Computed values

RhPd₂Zn₃ in #123
functional: r2SCAN meta-GGA
calculated band gap Eg: 0.0 eV

Sr₃Au₂Ga₃ in #63
functional: r2SCAN meta-GGA
calculated band gap Eg: 0.0 eV

O'-form P₂O₅
functional: HSE06 hybrid DFT
calculated band gap Eg: 7.4 eV
observed: P2O5 (amorphous): optical gap 8.6 eV (UV absorption edge)

C₁₄H₉BrN₂ in #4
functional: r2SCAN+rVV10
calculated band gap Eg: 2.6 eV

GaCrF₅ in #71
functional: HSE06 hybrid DFT
calculated band gap Eg: 3.7 eV

Cs2AuF4 in P4/mmm
functional: r2SCAN meta-GGA
calculated band gap Eg: 1.4 eV

Ca₂SnTe₃ in #164
functional: HSE06 hybrid DFT
calculated band gap Eg: 1.8 eV

CuMnSe2 in P-4m2
functional: r2SCAN meta-GGA
calculated band gap Eg: 0.0 eV